{"compound": "amorphous InGaZnO4 (cooled at 270 K/ps)", "system": "Zn atom (neighbours O at 1.82, 1.87 and 1.99 Å; nearest metal Zn at 2.90 Å; 2.66 Å from the defect) at interstitial H (charge +1; as a hydroxyl; nearest metals Zn at 2.3 Å, In at 2.6 Å, Ga at 2.6 Å, Zn at 2.7 Å and In at 3.0 Å)", "method": "LAK ΔSCF on r2SCAN geometries", "remark": "not checked against measurements; a learned potential made the glass; without the cell's charged background, about 0.2 eV higher per unit of positive charge", "core-level Zn 2p binding-energy shift (relative to its element's mean in the defect-free film) [eV]": 0.50}
{"compound": "clean W(110)", "system": "HfCl4 adsorbed on a full inhibitor layer of pentanenitrile (bound by BuCN → C5H8N* + ½ H2; 2.7 per nm²), less one molecule per cell,, slab cell with a surface area of 1.48 nm²", "method": "transition-state theory on optB88-vdW//r2SCAN+rVV10", "remark": "not checked against measurements; with estimated vibrations", "Arrhenius activation energy of molecular desorption (250 °C) [eV]": 2.11, "log10 of the rate constant of molecular desorption in s⁻¹ (150 °C)": -6.8, "log10 of the rate constant of molecular desorption in s⁻¹ (250 °C)": -2.0, "log10 of the rate constant of molecular desorption in s⁻¹ (350 °C)": 1.3}
{"compound": "amorphous Si3N4, surface groups: 4.3 NH2/nm² + 4.3 NH/nm²", "system": "reaction RuCpEt(CO)2 → RuC9H10O2* (in which the surface's Si-N bond parts; RuCpEt(CO)2 = dicarbonyl(cyclopentadienyl)(ethyl)ruthenium) at a full inhibitor layer of acetic acid (bound by AcOH + NH2* → C2H3O2* + NH3; 4.3 per nm²), surface cell area 1.16 nm², p = 10 Pa", "method": "transition-state theory on r2SCAN+rVV10", "remark": "not checked against measurements; its edge-sharing tetrahedra may be unusually reactive; one patch of a glass that a learned potential made; the slab has a lower form; with estimated vibrations", "Arrhenius activation energy of the reaction from the adsorbed state (250 °C) [eV]": 1.67, "log10 of the prefactor of the reaction from the adsorbed state in s⁻¹ (250 °C)": 10.3, "log10 of the rate constant of the reaction from the adsorbed state in s⁻¹ (250 °C)": -5.8, "log10 of the reverse rate constant in s⁻¹ (250 °C)": -1.1, "log10 of the forward rate per site in s⁻¹, ignoring the reverse reaction (250 °C)": -12.6}
{"compound": "aluminum antimonide (AlSb)", "space_group": "F-43m", "system": "ISF lying in the (111) plane, 2% biaxial tensile strain in the plane", "method": "HSE06 on r2SCAN geometries", "remark": "not checked against measurements", "fault energy [mJ/m²]": 37.1}
{"compound": "Ti-doped tetragonal ZrO2 (P42/nmc) with 6.25% of the cation sites substituted", "system": "polar-phase (001) in-plane lattice, ε∥ = 0%, this phase in its lowest-energy epitaxial orientation, single quasirandom Zr30Ti2O64 supercell", "method": "r2SCAN+rVV10", "remark": "not checked against measurements", "mean optical permittivity": 5.13}
{"compound": "interstitial O2 in a-InGaZnO with In:Ga:Zn = 1:2:1", "system": "relative to O2 in the gas phase, Fermi level at the CBM, averaged over positions next to voids", "method": "HISS", "remark": "a learned potential made the glass; not checked against measurements, and a related check on crystals missed; without dispersion", "formation energy (charge 0) [eV]": 0.82, "formation energy (charge -1) [eV]": -0.43, "formation energy (charge -2) [eV]": -1.38}
{"compound": "a-SiO2 slab with 4.1 surface OH per nm²", "system": "reaction [C4H10O2Si]H* + MoO2Cl2 → [C4H10O2Si]MoO2Cl* + HCl at a full inhibitor layer of butyltrihydroxysilane (bound by Si(nBu)(OH)3 + H* → SiC4H11O2* + H2O; 2.8 per nm²), less one molecule per cell,, slab cell with a surface area of 1.45 nm²", "method": "HSE06-D3(BJ)//r2SCAN+rVV10", "remark": "not checked against measurements; one patch of a glass that a learned potential made; the slab has a lower form", "reaction energy (from the separated reactants to the adsorbed products) [eV]": -0.79}
{"compound": "a-InGaZnO (In:Ga:Zn = 1:1:4)", "system": "O atom (of a hydroxyl; neighbours Zn at 2.02 Å (which has 4 O), Zn at 2.14 Å (3 O), In at 2.16 Å (5 O); H at 0.984 Å; 0.98 Å from the defect) at interstitial H (charge -1; as a hydroxyl; nearest metals Ga at 2.5 Å, Zn at 2.6 Å, Zn at 2.6 Å, In at 2.6 Å and Zn at 2.7 Å)", "method": "HSE06 on r2SCAN geometries", "remark": "such values missed their lab check; a learned potential made the glass; it may ionize in a larger cell; metals trap two of the electrons, and in HSE06 such forms are almost never as stable as charge +1", "quadrupole coupling C_Q of ¹⁷O [MHz]": -5.58, "field-gradient asymmetry η": 0.62}
{"compound": "reaction Zr(CH3NCH2)(N(CH3)2)* → Zr(N(CH3)2)* + CH3NCH2* on Si-terminated ZrSi2(021) (axes c < a < b)", "method": "RPBE//rev-vdW-DF2", "remark": "this method puts whole depositions too far uphill", "reaction energy (each species adsorbed separately) [eV]": -0.06}
{"compound": "[Ni(C2H7O7P2)(H2O)5]⁺(aq)", "system": "octahedral, triplet, ligand bound by 1 phosphoryl O, protonated at alcohol O and phosphoryl O ×3; ligand, in any protonation state: 1-hydroxyethane-1,1-diphosphonate", "method": "ωB97M-V/SMD//B3LYP-D4 with no outer waters", "intrinsic atomic orbital charge on Ni [e]": 1.40, "intrinsic atomic orbital charge on the 1-hydroxyethane-1,1-diphosphonate ligand [e]": -0.79, "mean intrinsic atomic orbital charge per water ligand [e]": 0.08, "intrinsic atomic orbital charge on the most positive H [e]": 0.445, "spin population on Ni": 1.78}
{"compound": "dissociative ionization of gaseous BF2Br into BFBr + F⁺ + 2 e⁻ by electron impact", "method": "PBE0-D3(BJ)//ωB97X-D3(BJ)", "remark": "not checked against measurements", "thermochemical threshold energy at 0 K [eV]": 24.42}
{"compound": "a-C:H (36 at.% H, C96H54)", "system": "one CO2 molecule, lowest-energy site in one cell, centered 2.44 Å from the nearest atom of the pristine glass, shortest contact O–H 2.48 Å", "method": "rev-vdW-DF2 on r2SCAN+rVV10 geometries", "remark": "not checked against measurements; the glass is a bond-switching model; for the intact gas, which may also react with the glass", "solution energy (from the free gas, negative if bound) [eV]": -0.37}
{"compound": "amorphous Al2O3 surface with OH at an areal density of 7.2 nm⁻²", "system": "Cl atom (in Cl3Hf; bonded to Hf; Cl-Hf 2.42 Å) of the adsorbed product of the step O-H* + HfCl4 → O-HfCl3* + HCl, surface coverage 0.90 nm⁻²", "method": "PBEsol ΔSCF on r2SCAN+rVV10 geometries", "remark": "its lab check passed, but had no case like this; one small patch, and a learned potential made the glass; the surface is metastable, as it has a lower form; the product may have lower forms", "core-level Cl 2p3/2 binding energy (from the vacuum level of the adsorbate-free surface, calibrated to one measured line) [eV]": 203.69}
{"compound": "H-terminated Si(001)-(2×1)", "system": "band of the Ge-H stretch of GeH bonded to Ge and two Si (2 modes per cell) at the reacting site after the step H* + H* → H2(g) (with one atom from each of two neighbouring top atoms that aren't dimerised (GeH-H and GeH-H); each site atom also has an outer H), A_cell = 2.4 nm²", "method": "r2SCAN+rVV10", "remark": "the product may have lower forms", "harmonic wavenumber (intensity-weighted mean) [cm-1]": 2074, "anharmonic wavenumber (Morse estimate) [cm-1]": 1993, "harmonic wavenumber with D in place of H [cm-1]": 1476}
{"compound": "gas-phase reaction e + Ge(SiH3)2 → SiH3⁺ + Ge(SiH3) + 2e", "method": "B2GP-PLYP-D3(BJ)//ωB97X-D3(BJ)", "remark": "not checked against measurements", "thermochemical threshold energy at 0 K [eV]": 10.51}
{"compound": "clean Mo(110)", "system": "reaction MoOF4 → MoOF4* (between the inhibitors) at a full inhibitor layer of butanethiol (bound by BuSH → C4H9S* + ½ H2; 5.9 per nm²), less one molecule per cell,, slab cell with a surface area of 1.54 nm²", "method": "optB88-vdW//r2SCAN+rVV10", "remark": "not checked against measurements; the adsorbed precursor is ionized, so this holds only at about one per cell; the inhibitors move aside, over an unknown barrier; the top may be a constrained point on the way into the layer", "activation barrier (from the adsorbed state) [eV]": 0.21}
{"compound": "single Li atom on freestanding 1H-phase WSe2 monolayer with two Se vacancies on opposite faces at nearest sites", "method": "RPBE on r2SCAN+rVV10 geometries", "remark": "the same calculation in r2SCAN+rVV10 missed its lab check; the path crosses beside the opening", "energy relative to the free atom (at the transition state for passing through) [eV]": 1.66, "energy relative to an adatom on the pristine sheet (at the transition state for passing through) [eV]": 2.34}
{"compound": "otherwise bare amorphous HfO2 slab carrying 7.5 adsorbed HF per nm²", "system": "A = 1.20 nm² per surface cell", "method": "r2SCAN+rVV10", "remark": "a rebuilt layer, which a real surface needn't reach; from a provisional projection; one patch of a glass that a learned potential made", "mean H-O ICOHP (added H bonded to 1 O) [eV]": -9.15, "mean H-O bond order ICOBI (added H bonded to 1 O)": 0.74}
{"compound": "a-InGaZnO (In:Ga:Zn = 5:1:6)", "system": "O atom (bonded to 4 Zn; 2.98 Å from the defect) at interstitial H (charge -1; as a hydroxyl; nearest metals Zn at 2.3 Å, Zn at 2.4 Å, Zn at 2.8 Å, Zn at 2.8 Å and In at 2.8 Å)", "method": "r2SCAN meta-GGA", "remark": "such values missed their lab check; a learned potential made the glass; it may ionize in a larger cell; metals trap two of the electrons, and in HSE06 such forms are almost never as stable as charge +1; includes a lasting rearrangement of the glass", "quadrupole coupling C_Q of ¹⁷O [MHz]": 0.99, "field-gradient asymmetry η": 0.69}
{"compound": "HBr-dosed m-ZrO2(-111), initially clean, at an uptake of 5.3 HBr nm⁻²", "system": "reaction HBr(g) → HBr(surface, split or whole), A = 1.33 nm² per surface cell", "method": "rev-vdW-DF2//r2SCAN+rVV10", "remark": "not checked against measurements; a rebuilt layer, which a real surface needn't reach", "mean reaction energy (from zero up to this coverage) [eV]": -1.50, "mean reaction energy (from 3.0 per nm² up to this coverage) [eV]": -1.13}
{"compound": "gaseous Ti(OH)3", "system": "name: trihydroxotitanium", "method": "binary-encounter-Bethe (BEB) theory on Hartree-Fock orbitals with an ωB97M-V threshold", "remark": "not checked against measurements; Hartree-Fock's electronic state may differ from DFT's", "electron-impact ionization rate coefficient (Maxwellian electrons, kT = 2 eV) [m³/s]": 1.8e-16, "electron-impact ionization rate coefficient (Maxwellian electrons, kT = 3 eV) [m³/s]": 1.3e-15, "electron-impact ionization rate coefficient (Maxwellian electrons, kT = 5 eV) [m³/s]": 9e-15, "electron-impact ionization rate coefficient (Maxwellian electrons, kT = 10 eV) [m³/s]": 5.1e-14}
{"compound": "polar orthorhombic (Pca21) HfO2 with Sn on 6.25% of the cation sites", "system": "(111) layer biaxially strained by +2%, one Hf30Sn2O64 quasirandom cell, no configurational averaging", "method": "r2SCAN+rVV10", "mean Born effective charge of Sn [e]": 4.48, "mean Born effective charge of Hf [e]": 5.19, "mean Born effective charge of O [e]": -2.57}
{"compound": "transition state of the gas-phase reaction Hf(CH3O)3Cp + SiH(NH2)3 → HfH(CH3O)3 + Si(NH2)3(cyclo[CHCHCHCHCH])", "system": "singlet path; second reactant: a molecular model of a hydride on nitride; surface modeled: silicon nitride", "method": "ωB97X-D3(BJ)", "remark": "another of the model's groups binds in the highest saddle, which may lie too low", "magnitude of the imaginary frequency [cm-1]": 54, "Hf-Si distance (additional bond between the two reactants) [Å]": 2.98, "Hf-Si Mayer bond order (additional bond between the two reactants)": 0.28, "Hf-N distance (additional bond between the two reactants) [Å]": 2.33, "Hf-N Mayer bond order (additional bond between the two reactants)": 0.42, "total Hirshfeld charge on the first reactant's atoms [e]": -0.04}
{"compound": "gaseous Zn(OEt)", "system": "name: ethoxozinc", "method": "binary-encounter-Bethe (BEB) theory on Hartree-Fock orbitals with an ωB97M-V threshold", "remark": "not checked against measurements", "total electron-impact ionization cross section at 10 eV [Å²]": 0.224, "total electron-impact ionization cross section at 12 eV [Å²]": 0.638, "total electron-impact ionization cross section at 15 eV [Å²]": 1.53, "total electron-impact ionization cross section at 20 eV [Å²]": 3.47, "total electron-impact ionization cross section at 30 eV [Å²]": 6.39, "total electron-impact ionization cross section at 50 eV [Å²]": 9.00}